DFT results

According to r2SCAN+rVV10, CsAg<sub>2</sub>I<sub>3</sub> [Cmcm] has a ΔE<sub>f</sub> of -0.77 eV atom⁻¹. According to r2SCAN+rVV10, Na<sub>5</sub>Li(C<sub>2</sub>O<sub>4</sub>)<sub>3</sub> [P1] has a ΔE<sub>f</sub> of -1.68 eV atom⁻¹. According to r2SCAN, Pd<sub>5</sub>Ge<sub>2</sub> [C2/c] has a ΔE<sub>f</sub> of -0.43 eV atom⁻¹. At the r2SCAN level, Y<sub>2</sub>CdF<sub>8</sub> [P2<sub>1</sub>/c] shows a ΔE<sub>f</sub> of -3.91 eV atom⁻¹. At the r2SCAN+U level, BaMnF<sub>4</sub> (barium manganese fluoride) [Cmc2<sub>1</sub>] shows a ΔE<sub>f</sub> of -3.58 eV atom⁻¹. According to r2SCAN, VW12Pb [I4/mmm] has a ΔE<sub>f</sub> of 0.07 eV atom⁻¹. According to r2SCAN+rVV10, GaAl3Sb2As2 [P-4m2] has a ΔE<sub>f</sub> of -0.38 eV atom⁻¹. According to r2SCAN, Tb<sub>2</sub>Ge<sub>2</sub>O<sub>7</sub> (terbium pyrogermanate) [C2/m] has a ΔE<sub>f</sub> of -2.83 eV atom⁻¹. According to r2SCAN, IrPt<sub>3</sub>Si<sub>2</sub> [I-42d] has a ΔE<sub>f</sub> of -0.79 eV atom⁻¹. According to r2SCAN+rVV10, Rb2CuZnAlTe4 [I222] has a ΔE<sub>f</sub> of -0.78 eV atom⁻¹. At the r2SCAN level, TaO(AsO<sub>4</sub>) [P4<sub>1</sub>2<sub>1</sub>2] shows a ΔE<sub>f</sub> of -2.21 eV atom⁻¹. At the r2SCAN level, Ba<sub>4</sub>Nb<sub>12</sub>O<sub>19</sub> [Cmmm] shows a ΔE<sub>f</sub> of -2.69 eV atom⁻¹.